DFT results

Crystal, Case, Method, Result
gaseous GeF4(OH2), -, PBE0-D3(BJ), "d_min(Ge-F), central atom to ligand 1.694 Å; maximum centre–ligand Ge–F bond distance 1.709 Å; central-atom-to-ligand Ge-O distance 2.259 Å; central Ge atomic charge from intrinsic atomic orbitals 1.98 e; q(Ge) of the central atom from Bader analysis 2.73 e"
gaseous GeF4(NCMe), NCMe: acetonitrile, PBE0-D3(BJ), "d_min(Ge-F), central atom to ligand 1.702 Å; maximum centre–ligand Ge–F bond distance 1.712 Å; central-atom-to-ligand Ge-N distance 2.288 Å; central Ge atomic charge from intrinsic atomic orbitals 1.97 e; q(Ge) of the central atom from Bader analysis 2.73 e"
gaseous GeF4(NHMe2), name: (dimethylamine)tetrafluorogermanium, ωB97X-D3(BJ), minimum center–ligand bond length r(Ge–F) 1.730 Å; longest Ge–F distance from the central atom to a ligand 1.738 Å; Ge–N interatomic distance 2.094 Å; smallest angle subtended at germanium by two bonded fluorine atoms 95 degrees; largest F–Ge–F bond angle 121 degrees; smallest F–Ge–N valence angle 84 degrees